Calculated properties

Within RPBE, SiH$_{4}$ on unpassivated TiN(100) (molecularly adsorbed at 0.86 per nm²) (remark: the same calculation in r2SCAN+rVV10 missed its lab check) is found to have an adsorption energy, defined as E(adsorbate/surface) − E(surface) − E(free adsorbate) of 0.09 eV.